Computed values

With HSE06, we obtain for cubic Y4NO3 (space group Pm-3m, cubic) a frequency of the lowest Γ-point optical mode (negative values denote imaginary frequencies) of 165.7 1/cm.
Calculations on tetragonal K2NaHfOF5 (space group I4mm, tetragonal) with SevenNet-l3i5 (machine-learned potential) yield a frequency of the lowest Γ-point optical mode (negative values denote imaginary frequencies) of -70.61 1/cm.
With HSE06+D3, we obtain for tetragonal CHN (space group I4mm) (at 1 GPa) a frequency of the lowest Γ-point optical mode (negative values denote imaginary frequencies) of 233.2 1/cm.
Calculations on rhombohedral yttrium scandium gallium oxide (Y2ScGaO6) (space group R-3, rhombohedral) with SevenNet-l3i5+D3(BJ) (machine-learned potential) yield a frequency of the lowest Γ-point optical mode (negative values denote imaginary frequencies) of 111.6 1/cm.
Calculations on rhombohedral HgMgSeTe (space group R3m, rhombohedral) with PBEsol yield a frequency of the lowest Γ-point optical mode (negative values denote imaginary frequencies) of 25.20 1/cm.
With MACE-MPA-0+D3(BJ) (machine-learned potential), we obtain for orthorhombic C12H4N4S3 (space group Pna2_1, orthorhombic) (at 1.5 GPa) a frequency of the lowest Γ-point optical mode (negative values denote imaginary frequencies) of 24.43 1/cm.
With PET-MAD-S 1.6 (machine-learned potential), we obtain for cubic sodium mercury fluoride (Na2HgF6) (space group Fm-3m, cubic) a frequency of the lowest Γ-point optical mode (negative values denote imaginary frequencies) of -121.3 1/cm.
Calculations on rhombohedral yttrium nickel zinc oxide (Y2NiZnO6) (space group R-3, rhombohedral) with MACE-MPA-0 (machine-learned potential) yield a frequency of the lowest Γ-point optical mode (negative values denote imaginary frequencies) of 91.59 1/cm.
With CHGNet 0.3.0 (machine-learned potential), we obtain for rhombohedral CuB2SiO6 (space group R-3, rhombohedral) a frequency of the lowest Γ-point optical mode (negative values denote imaginary frequencies) of 154.6 1/cm.
Calculations on orthorhombic silver palladium oxide (Ag2PdO2) (space group Immm, orthorhombic) (+2% biaxial strain in the (010) plane, other dimensions held) with PET-MAD-S 1.6 (machine-learned potential) yield a frequency of the lowest Γ-point optical mode (negative values denote imaginary frequencies) of 20.02 1/cm.
With MACE-MPA-0 (machine-learned potential), we obtain for Sc3YSe3S3 (space group R3) a frequency of the lowest Γ-point optical mode (negative values denote imaginary frequencies) of 80.66 1/cm.
Calculations on half-Heusler YNiBi (space group F-43m) (-2% biaxial strain in the (001) plane) with r2SCAN yield a frequency of the lowest Γ-point optical mode (negative values denote imaginary frequencies) of 146.1 1/cm.